MnPdNi2 in R3m, no. 160 by GGA-PBEsol (remark: not the ground state) -> density ρ 9.839 g/cm^3, ⟨dNN⟩ 2.478 Å, a 2.570 Å, lattice parameter c 24.67 Å, mean bond length between the Mn site and its 12 nearest neighbours 2.550 Å
In2YAlN4 in Pm, no. 6 by PET-OMAD-S (machine-learned potential) -> ΔEf -0.72 eV per atom
beta-quartz SiO2 by r²SCAN -> calculated band gap Eg 6.23 eV [experiment: SiO2 (amorphous, fused silica): band gap = 9.0 eV (298 K)]
W2Mo3 in C2/m, no. 12, uniaxial strain ε = +1.5% along [100] by r²SCAN -> atomic volume 15.9 Å^3/atom
MoReS2Te2 in P-6m2, no. 187 by rev-vdW-DF2 -> ΔEf -0.29 eV per atom
TiSi3O8 in C222, no. 21 by SevenNet-l3i5 (machine-learned potential) -> ΔEf -2.61 eV per atom
CdPb2CuO4 in Pmm2, at 6 GPa by LDA (remark: doubtful) -> atomic volume 13.3 Å^3/atom
Sc4GaN5 in I4/mmm, on the lattice of Sc4InN5 by GGA-PBE (remark: without LO-TO splitting) -> highest-frequency Γ mode without LO–TO splitting 616 1/cm
Tl2Ti7Cr2O19 in C2/m, no. 12 by r²SCAN -> largest single-site spin moment (m_max) 2.730 μ_B
SnC5 in P3m1 by optB88-vdW -> electronic density of states near the Fermi level (within about 0.2 eV) 0.189 states/eV per atom
MgGa2O4 in I4/mmm, no. 139 by r²SCAN+rVV10 -> atomic volume 10.3 Å^3/atom
Hg4SSe2Te in P3m1, no. 156 by PET-OMAD-S (machine-learned potential) -> ΔEf -0.16 eV per atom
CuZnSe2 in R3m, +2% biaxial strain in the (0001) plane by r²SCAN -> calculated band gap Eg 0.00 eV
NiFe in R-3m by GGA-PBEsol -> a 2.470 Å, lattice parameter c 12.21 Å, density ρ 8.845 g/cm^3, ⟨dNN⟩ 2.470 Å [experiment: NiFe (tetrataenite, P4/mmm): density = 8.275 g/cm³ (calculated from cell)]
TaTiAl6 in C2/m, no. 12 by PET-MAD-S 1.6 (machine-learned potential) -> B0 111 GPa
Cs2K3NaO2Te in P-4m2, no. 115 by MS2 -> calculated band gap Eg 0.39 eV
Sr2ZrHfO6 in P4/mbm by MACE-MPA-0+D3(BJ) (machine-learned potential) -> atomic volume 13.9 Å^3/atom
Li2TaNbS6 in R-3, no. 148, uniaxial strain ε = -1.5% along [0001] by SCAN -> calculated band gap Eg 0.00 eV
Ru4Ir in Cm, no. 8, uniaxial strain ε = -3% along [010] by GGA-PBEsol -> calculated band gap Eg 0.00 eV
HfTiSi2 in Cmmm by r²SCAN -> ΔEf -0.46 eV per atom
Y2Sc5AlN8 in P4/mmm, no. 123 by GGA-PBEsol -> lowest optical phonon frequency at Γ (imaginary shown as negative) -223.1 1/cm
PtPdNi2Si4 in Pm, no. 6 by LAK -> electronic density of states near the Fermi level (within about 0.2 eV) 0.252 states/eV per atom
WSeO6 in P2_1, no. 4, at the lattice parameters of WMoO6 by GGA-PBEsol -> ⟨dNN⟩ 1.728 Å, mean bond length between the Se site and its 6 nearest neighbours 1.996 Å
CaZn2Ga2 in P4/nmm, no. 129 by PW91 -> ΔEf -0.35 eV per atom
NaBiTi2O6 in R3 by MACE-MPA-0 (machine-learned potential) -> atomic volume 12.1 Å^3/atom
rutile-type WO2, -3% (001) biaxial strain by LDA -> electronic density of states near the Fermi level (within about 0.2 eV) 0.292 states/eV per atom, total energy per atom referenced to zero strain 45.27 meV/atom, mean biaxial stress (tension positive) -21.78 GPa
GeSi3O8 in Cmmm, no. 65 by rev-vdW-DF2 -> atomic volume 8.4 Å^3/atom
W2S3Se in P-6m2, no. 187 by PBE+D3(BJ) -> calculated band gap Eg 0.53 eV
Mo2NbN3 in P-6, no. 174, +1.5% strain along [0001], no Poisson relaxation by revTPSS -> electronic density of states near the Fermi level (within about 0.2 eV) 0.811 states/eV per atom
MgZnGe2O6 in Pmc2_1, no. 26 by SevenNet-l3i5+D3(BJ) (machine-learned potential) -> B0 203 GPa
TiAlCo6 in P4/mmm, no. 123 by MACE-MPA-0 (machine-learned potential) -> C44 118.7 GPa
WRe2S6, isolated sheet by GGA-PBEsol -> calculated band gap Eg 0.00 eV